Calculations on atomic H adsorbed on amorphous SiO2 with 4.1 F per nm² (coverage of 0.69 nm⁻²) with r2SCAN+rVV10 (remark: distant slab atoms move, so it may depend on the cell's size; one small patch, and a learned potential made the glass; the surface is metastable, as it has a lower form; a bond of the surface opens) yield a distortion energy of the surface on adsorption of 6.43 eV, an adsorbate-surface interaction energy E$_{int}$ at the adsorbed geometry of -6.68 eV, a nonlocal dispersion contribution to the adsorption energy of -0.01 eV, a ZPE change on adsorption of 0.30 eV and a maximum adsorbate vibrational wavenumber (harmonic approximation) of 3728 cm⁻¹.